{"compound": "C14 MgCo2 (10-10)", "method": "PET-MAD, on structures that it relaxed and DFT didn't", "remark": "on (10−10), next to Co and Mg", "MLIP energy of adjacent coadsorbed N2 fragments (MLIP-relaxed structures) [eV]": -1.73}